CaIn2Si2 (P-3m1); optB88-vdW; cell volume per atom 24.6 Å³ per atom
KNaSbH (P3m1); MACE-MPA-0 (machine-learned potential); C44 4.21 GPa; Poisson's ratio (Voigt–Reuss–Hill average) 0.320; longitudinal acoustic velocity (polycrystalline average) 3.254 km/s; aggregate shear-wave velocity VS 1.675 km/s; θD from elastic constants 181.2 K
MgCdHgTe3 (Cm); DFT (LDA); formation energy from the elements -0.42 eV/atom
HfTaW4 (Cmmm); PET-OMAD-S (machine-learned potential); bulk elastic modulus 222 GPa
Al4PtRh3 (Pmmm); DFT-PBEsol; cell volume per atom 13.4 Å³ per atom
AsSc4Se3 (Cmmm), +2% (001) biaxial strain; DFT-PBEsol (remark: without LO-TO splitting); maximum zone-center phonon frequency (no LO-TO splitting) 263 cm-1
MgMoPd6 (P4/mmm); DFT (r2SCAN); volumetric mass density 10.51 g/cm³; average distance from each atom to its closest neighbor 2.732 angstrom; lattice parameter a 3.905 angstrom; lattice constant c 7.866 angstrom; average distance from the Mo site to its 12 nearest neighbors 2.735 angstrom
AlMo2RhRu4 (R-3m); DFT-PBEsol; C33 463.8 GPa; C44 102.0 GPa; Poisson's ratio (Voigt–Reuss–Hill average) 0.319; longitudinal acoustic velocity (polycrystalline average) 6.287 km/s; aggregate shear-wave velocity VS 3.243 km/s; θD from elastic constants 448.7 K
CdZn4SSe4 (I-4m2); DFT-PBEsol; calculated bandgap energy 1.08 eV
Cl6Cs2LiTl (Fm-3m), +0.5% (001) biaxial strain; DFT (r2SCAN); minimum optical phonon frequency ω_min at the Γ point (imaginary modes negative) 47.86 cm-1; ⟨ε∞⟩ 3.180; direction-averaged n(0) 1.783
BaCu2O2 (I41/amd); LDA+U; calculated bandgap energy 1.87 eV
STeW (R3m); r2SCAN+rVV10; calculated smallest valence-to-conduction band gap at the same k-point 1.620 eV
B2NP (Pmc21); PET-MAD-S 1.6+D3(BJ) (machine-learned potential); cell volume per atom 8.6 Å³ per atom
Se2Te2TiW (P-6m2), in the NbWSe2Te2 lattice; TASK; calculated bandgap energy 0.00 eV
KAuCl2 (P63/mmc); DFT-PBEsol; C33 24.82 GPa; C44 0.54 GPa; Poisson's ratio (Voigt–Reuss–Hill average) 0.435; longitudinal acoustic velocity (polycrystalline average) 1.923 km/s; aggregate shear-wave velocity VS 0.654 km/s; θD from elastic constants 66.05 K
Nb2Al (Fmmm); LDA (VWN); electronic density of states near the Fermi level (within about 0.2 eV) 0.818 states/eV per atom; average Fermi velocity 4.269 10⁵ m/s
Ga2MgN4Pb (Pmm2); PET-MAD-S 1.6 (machine-learned potential); Hill shear modulus 73.14 GPa; isotropic Young's modulus in the Voigt–Reuss–Hill (VRH) scheme 187.1 GPa; Poisson's ratio (Voigt–Reuss–Hill average) 0.279; longitudinal acoustic velocity (polycrystalline average) 5.974 km/s; aggregate shear-wave velocity VS 3.309 km/s; θD from elastic constants 463.6 K
Mg5PdAl (P4/mmm); SG4; bulk elastic modulus 55 GPa
BrF2Rb (P63/mmc), +1% (0001) biaxial strain; AM05; cell volume per atom 28.1 Å³ per atom
CuGa2Ni (I-4m2); DFT-PBEsol; C13 103.2 GPa; C33 217.0 GPa; C44 46.32 GPa; Poisson's ratio (Voigt–Reuss–Hill average) 0.359; longitudinal acoustic velocity (polycrystalline average) 4.848 km/s; aggregate shear-wave velocity VS 2.273 km/s
AlAsGa3N3 (Cm); DFT-PBEsol; calculated bandgap energy 0.00 eV
Ni2Si3V (P-4m2); DFT (r2SCAN); lattice parameter a 3.785 angstrom; lattice constant c 5.533 angstrom; volumetric mass density 5.293 g/cm³; average distance from each atom to its closest neighbor 2.337 angstrom
S2Te2TiW (P-6m2), under uniaxial strain of -2% in the [11-20] direction; HSEsol (remark: doubtful: the cells may be in different spin or electronic states, so their differences needn't come from the stated change); magnetic moment 0.02 μB per atom
La2PtSe (R-3m); PET-OMat-S (machine-learned potential); cell volume per atom 28.8 Å³ per atom
ordered Rb0.5Na0.5BeP (P4mm); PET-MAD-S 1.6 (machine-learned potential); minimum optical phonon frequency ω_min at the Γ point (imaginary modes negative) 88.59 cm-1
Co3IrSi4 (R3); DFT-PBEsol; formation energy from the elements -0.70 eV/atom
Ti2IClBr4 (Pm); rVV10 (remark: without LO-TO splitting); maximum zone-center phonon frequency (no LO-TO splitting) 328 cm-1
ordered Ba0.5Ca0.5S (P63/mmc); hybrid DFT (HSE06) (remark: without LO-TO splitting); maximum zone-center phonon frequency (no LO-TO splitting) 311 cm-1
AuGaNiSr (R3m); MACE-MPA-0 (machine-learned potential); formation energy from the elements -0.45 eV/atom
Hf2MoAg (Fm-3m); PET-OMAD-S (machine-learned potential); longitudinal acoustic velocity (polycrystalline average) 4.077 km/s; aggregate shear-wave velocity VS 1.933 km/s; θD from elastic constants 246.6 K
ordered AuTlI1.5Br2.5 (P1), +3% (001) biaxial strain; rVV10; E_strained − E_unstrained 4.068 meV per atom; ⟨σ∥⟩ (tension positive) 0.556 GPa
CsBiSeS (Cm); OFR2; calculated bandgap energy 1.19 eV